HSE06 on r²SCAN+rVV10 geometries predicts that non-polar orthorhombic (Pbcn) Hf0.5Zr0.5O2 with Gd on 3.12% of the cation sites and F on 1.56% of the anion sites (stress-free, one quasi-random Zr16Hf15GdO63F cell) (remark: not checked against measurements; 4f levels left out) has a highest filled level relative to the polar Pca21 phase's (aligned at the anions) of -0.31 eV and a lowest empty level relative to the polar Pca21 phase's (aligned at the anions) of 0.20 eV.

HSE06 on r²SCAN+rVV10 geometries predicts that Pbcn-phase HfO2 with Sc substituting 12.5% of the cations, compensated by O vacancies at 3.12% of O sites (stress-free, one quasi-random Hf28Sc4O62 cell) (remark: not checked against measurements) has a highest filled level relative to the polar Pca21 phase's (aligned at the anions) of -0.38 eV and a lowest empty level relative to the polar Pca21 phase's (aligned at the anions) of -0.30 eV.

HSE06 on r²SCAN+rVV10 geometries predicts that monoclinic (P21/c) Hf0.5Zr0.5O2 with V on 12.5% of the cation sites and N on 6.25% of the anion sites (stress-free, one quasi-random Hf14Zr14V4O60N4 cell) (remark: not checked against measurements) has a highest filled level relative to the polar Pca21 phase's (aligned at the anions) of 0.00 eV and a lowest empty level relative to the polar Pca21 phase's (aligned at the anions) of -0.05 eV.

HSE06 on r²SCAN+rVV10 geometries predicts that tetragonal HfO2 in P42/nmc with non-compensating O vacancies at 4.69% of the O sites (stress-free, Hf32O61 cell) (remark: not checked against measurements) has a highest filled level relative to the polar Pca21 phase's (aligned at the anions) of 0.12 eV and a lowest empty level relative to the polar Pca21 phase's (aligned at the anions) of 0.37 eV.

HSE06 on r²SCAN+rVV10 geometries predicts that t-phase ZrO2 (P42/nmc) with 6.25% La (cation-site basis) and 1.56% compensating O vacancies (O-site basis) (stress-free, one quasi-random Zr30La2O63 cell) (remark: not checked against measurements) has a highest filled level relative to the polar Pca21 phase's (aligned at the anions) of -0.05 eV and a lowest empty level relative to the polar Pca21 phase's (aligned at the anions) of 0.55 eV.

HSE06 on r²SCAN+rVV10 geometries gives t-phase HfO2 (P42/nmc) with 3.12% Ca (cation-site basis) and 1.56% compensating O vacancies (O-site basis) (stress-free, one quasi-random Hf31CaO63 cell) (remark: not checked against measurements) a highest filled level relative to the polar Pca21 phase's (aligned at the anions) of -0.05 eV and a lowest empty level relative to the polar Pca21 phase's (aligned at the anions) of 0.62 eV.

HSE06 on r²SCAN+rVV10 geometries predicts that t-phase HfO2 (P42/nmc) with 18.8% Yb (cation-site basis) and 4.69% compensating O vacancies (O-site basis) (stress-free, one quasi-random Hf26Yb6O61 cell) (remark: not checked against measurements; the polar phase is strongly distorted; a more distorted form of the stress-free polar phase is lower; the tetragonal cell is distorted, and is tetragonal only on average; nearer to cubic than to tetragonal; 4f levels left out) has a highest filled level relative to the polar Pca21 phase's (aligned at the anions) of 0.02 eV and a lowest empty level relative to the polar Pca21 phase's (aligned at the anions) of 0.27 eV.

HSE06 on r²SCAN+rVV10 geometries gives monoclinic (P21/c) HfO2 with Er on 18.8% of the cation sites and compensating vacancies on 4.69% of the O sites (stress-free, one quasi-random Hf26Er6O61 cell) (remark: not checked against measurements; the polar phase is strongly distorted; 4f levels left out) a highest filled level relative to the polar Pca21 phase's (aligned at the anions) of -0.05 eV and a lowest empty level relative to the polar Pca21 phase's (aligned at the anions) of -0.24 eV.

HSE06 on r²SCAN+rVV10 geometries gives the P21/c monoclinic phase of HfO2 with Sr dopants at 6.25% of cation sites and charge-neutralizing O vacancies at 3.12% of sites (stress-free, one quasi-random Hf30Sr2O62 cell) (remark: not checked against measurements) a highest filled level relative to the polar Pca21 phase's (aligned at the anions) of 0.07 eV and a lowest empty level relative to the polar Pca21 phase's (aligned at the anions) of -0.04 eV.

HSE06 on r²SCAN+rVV10 geometries predicts that HfO2 + 18.8 at.% Sm (cation basis), orthorhombic Pbca, antipolar, with 4.69% of O sites empty to balance the dopant charge (stress-free, one quasi-random Hf26Sm6O61 cell) (remark: not checked against measurements; the polar phase is strongly distorted; a more distorted form of the stress-free antipolar phase is lower; 4f levels left out) has a highest filled level relative to the polar Pca21 phase's (aligned at the anions) of -0.04 eV and a lowest empty level relative to the polar Pca21 phase's (aligned at the anions) of 0.02 eV.

HSE06 on r²SCAN+rVV10 geometries predicts that tetragonal (P42/nmc) HfO2 with Gd on 6.25% of the cation sites, Sc on 6.25% of the cation sites and compensating vacancies on 3.12% of the O sites (stress-free, one quasi-random Hf28Gd2Sc2O62 cell) (remark: not checked against measurements; the tetragonal cell is distorted, and is tetragonal only on average; 4f levels left out) has a highest filled level relative to the polar Pca21 phase's (aligned at the anions) of -0.12 eV and a lowest empty level relative to the polar Pca21 phase's (aligned at the anions) of 0.65 eV.

HSE06 on r²SCAN+rVV10 geometries predicts that non-polar orthorhombic (Pbcn) HfO2 with Ce on 12.5% of the cation sites, with the dopants filling adjacent cation planes in turn, normal to the polar phase's b axis (stress-free, Hf28Ce4O64 cell) (remark: not checked against measurements) has a highest filled level relative to the polar Pca21 phase's (aligned at the anions) of -0.29 eV and a lowest empty level relative to the polar Pca21 phase's (aligned at the anions) of -0.30 eV.

HSE06 on r²SCAN+rVV10 geometries gives the P21/c monoclinic phase of HfO2 with Ni dopants at 3.12% of cation sites and charge-neutralizing O vacancies at 1.56% of sites (stress-free, one quasi-random Hf31NiO63 cell) (remark: not checked against measurements) a highest filled level relative to the polar Pca21 phase's (aligned at the anions) of -0.14 eV and a lowest empty level relative to the polar Pca21 phase's (aligned at the anions) of -0.08 eV.

HSE06 on r²SCAN+rVV10 geometries predicts that the P21/c monoclinic phase of ZrO2 with Dy dopants at 6.25% of cation sites and charge-neutralizing O vacancies at 1.56% of sites (stress-free, one quasi-random Zr30Dy2O63 cell) (remark: not checked against measurements; 4f levels left out) has a highest filled level relative to the polar Pca21 phase's (aligned at the anions) of 0.02 eV and a lowest empty level relative to the polar Pca21 phase's (aligned at the anions) of 0.34 eV.

HSE06 on r²SCAN+rVV10 geometries predicts that Pbcn-phase HfO2 with La substituting 12.5% of the cations, compensated by O vacancies at 3.12% of O sites (stress-free, one quasi-random Hf28La4O62 cell) (remark: not checked against measurements) has a highest filled level relative to the polar Pca21 phase's (aligned at the anions) of -0.26 eV and a lowest empty level relative to the polar Pca21 phase's (aligned at the anions) of -0.77 eV.

HSE06 on r²SCAN+rVV10 geometries gives the P21/c monoclinic phase of ZrO2 with Dy dopants at 18.8% of cation sites and charge-neutralizing O vacancies at 4.69% of sites (stress-free, one quasi-random Zr26Dy6O61 cell) (remark: not checked against measurements; the polar phase is strongly distorted; a more distorted form of the stress-free polar phase is lower; 4f levels left out) a highest filled level relative to the polar Pca21 phase's (aligned at the anions) of -0.08 eV and a lowest empty level relative to the polar Pca21 phase's (aligned at the anions) of 0.06 eV.